Simulation summary

| Compound | Symmetry | Case | Functional | Result |
|---|---|---|---|---|
| Ge$_5$C$_3$ | No. 215 | - | PW91 | Voigt–Reuss–Hill shear modulus 91.41 GPa; Young's modulus E in the Hill approximation 212.8 GPa; ω$_{max}$(Γ) of the simulation cell 587.1 cm^-1; ν (Hill average) 0.164; Vickers hardness predicted by an empirical model 13.80 GPa; polycrystalline longitudinal sound velocity 6.440 km/s |
| GeSi$_4$C$_5$ | No. 8 | Ge$_{\mathrm{C}}^{0}$ (site 5 of 5), pure-element reservoirs, 30-atom supercell | PET-OMat-S (machine-learned potential) | formation enthalpy 3.91 eV |